Computed values

Cl⁺ fragment ion production via e⁻ + IrCl2 → IrCl + Cl⁺ + 2e⁻ in the gas phase by PBE0-D3(BJ)//ωB97X-D3(BJ) (remark: not checked against measurements) -> thermochemical threshold energy at 0 K 16.99 eV
gas-phase electron-impact dissociative ionization CuCl(OH2) + e⁻ → H2O⁺ + CuCl + 2e⁻ by ωB97M-V//ωB97X-D3(BJ) (remark: not checked against measurements) -> thermochemical threshold energy at 0 K 13.62 eV
gas-phase ion-pair formation e⁻ + TaCl4(OMe) → TaCl3(OMe)⁺ + Cl⁻ + e⁻ by PBE0-D3(BJ)//ωB97X-D3(BJ) (remark: not checked against measurements) -> thermochemical threshold energy at 0 K 6.78 eV
gas-phase electron-impact dissociative ionization Y(OH)2 + e⁻ → OH⁺ + Y(OH) + 2e⁻ by B2GP-PLYP-D3(BJ)//ωB97X-D3(BJ) (remark: not checked against measurements) -> thermochemical threshold energy at 0 K 17.88 eV
gas-phase ion-pair formation e⁻ + SiCl(OEt) → SiCl⁻ + OEt⁺ (rearranged) + e⁻ by B2GP-PLYP-D3(BJ)//ωB97X-D3(BJ) (remark: not checked against measurements) -> thermochemical threshold energy at 0 K 9.93 eV
reaction SnH2Br2(g) + e⁻ → SnH2Br⁻(g) + Br(g) by PBE0-D3(BJ)//ωB97X-D3(BJ) (remark: not checked against measurements) -> thermochemical threshold energy at 0 K 0.76 eV
gas-phase ion-pair formation e⁻ + FeCpCl(CO)2 → FeCpCl(CO)⁻ + CO⁺ + e⁻ by ωB97M-V//ωB97X-D3(BJ) (remark: not checked against measurements; the double hybrid and the other functionals disagree; a ground state's spin is unsure) -> thermochemical threshold energy at 0 K 13.34 eV
the gas-phase dissociative electron attachment e⁻ + NEtMe → CH3CH2NCH2 + H⁻, parent molecule: ethylmethylaminyl radical by CCSD(T)//ωB97X-D3(BJ) (remark: not checked against measurements) -> thermochemical threshold energy at 0 K 0.68 eV
the gas-phase dissociative electron attachment e⁻ + RhBr4 → RhBr3⁻ + Br by r2SCAN-D4//ωB97X-D3(BJ) (remark: not checked against measurements; a ground state's spin is unsure) -> thermochemical threshold energy at 0 K -1.80 eV
SiH2⁻ formation through loss of neutral NiPr2 in DEA to gaseous SiH2(NiPr2) by r2SCAN-D4//ωB97X-D3(BJ) (remark: not checked against measurements) -> thermochemical threshold energy at 0 K 1.64 eV
dissociative electron attachment to gas-phase GeCl3Br yielding Cl⁻ and GeCl2Br by r2SCAN-D4//ωB97X-D3(BJ) (remark: not checked against measurements) -> thermochemical threshold energy at 0 K 0.06 eV
gas-phase dissociative ionization e⁻ + AlCl(OtBu) → AlCl + OtBu⁺ (rearranged) + 2 e⁻ by PBE0-D3(BJ)//ωB97X-D3(BJ) (remark: not checked against measurements) -> thermochemical threshold energy at 0 K 8.79 eV
reaction AlH2Cl(g) + e⁻ → AlHCl⁻(g) + H(g) by PBE0-D3(BJ)//ωB97X-D3(BJ) (remark: not checked against measurements) -> thermochemical threshold energy at 0 K 1.85 eV
gas-phase dissociative electron attachment e⁻ + CuF(dmap) → CuF⁻ + dmap, dmap: 1-dimethylamino-2-propoxo by PBE0-D3(BJ)//ωB97X-D3(BJ) (remark: not checked against measurements) -> thermochemical threshold energy at 0 K 2.07 eV
reaction AsH2(CH=CH2)(g) + e⁻ → AsH2⁻(g) + C2H3(g) by CCSD(T)//ωB97X-D3(BJ) (remark: not checked against measurements) -> thermochemical threshold energy at 0 K 1.78 eV
gas-phase dissociative ionization e⁻ + SbMe2(NCO) → SbMe2 + NCO⁺ + 2 e⁻ by B2GP-PLYP-D3(BJ)//ωB97X-D3(BJ) (remark: not checked against measurements) -> thermochemical threshold energy at 0 K 15.35 eV
the gas-phase dissociative ionization e⁻ + MoF5(NHMe) → MoF4(NHMe)⁺ + F + 2 e⁻ by PBE0-D3(BJ)//ωB97X-D3(BJ) (remark: not checked against measurements) -> thermochemical threshold energy at 0 K 12.25 eV
gas-phase dissociative ionization e⁻ + AlMe2(GeH3) → AlMe(GeH3)⁺ + CH3 + 2 e⁻ by B2GP-PLYP-D3(BJ)//ωB97X-D3(BJ) (remark: not checked against measurements) -> thermochemical threshold energy at 0 K 9.54 eV
reaction WF5(OH)(g) + e⁻ → WF4(OH)⁺(g) + F⁻(g) + e⁻ by PBE0-D3(BJ)//ωB97X-D3(BJ) (remark: not checked against measurements) -> thermochemical threshold energy at 0 K 9.95 eV
gas-phase dipolar dissociation HSCH2CH2SH + e⁻ → CH2CH2SH⁺ (rearranged) + SH⁻ + e⁻, parent molecule: 1,2-ethanedithiol by CCSD(T)//ωB97X-D3(BJ) (remark: not checked against measurements) -> thermochemical threshold energy at 0 K 7.57 eV
YCl3⁺ + CO + 2e⁻ channel in electron ionization of gas-phase YCl3(CO) by B2GP-PLYP-D3(BJ)//ωB97X-D3(BJ) (remark: not checked against measurements) -> thermochemical threshold energy at 0 K 11.27 eV
gas-phase dissociative electron attachment e⁻ + ZnEt(NH2) → Zn(NH2) + C2H5⁻ by r2SCAN-D4//ωB97X-D3(BJ) (remark: not checked against measurements) -> thermochemical threshold energy at 0 K 3.17 eV
Cl⁺ fragment ion production via e⁻ + HfFCl2 → HfFCl + Cl⁺ + 2e⁻ in the gas phase by r2SCAN-D4//ωB97X-D3(BJ) (remark: not checked against measurements) -> thermochemical threshold energy at 0 K 18.46 eV
gas-phase dissociative ionization e⁻ + GeHMe2Cl → GeHMeCl + CH3⁺ + 2 e⁻ by r2SCAN-D4//ωB97X-D3(BJ) (remark: not checked against measurements) -> thermochemical threshold energy at 0 K 13.28 eV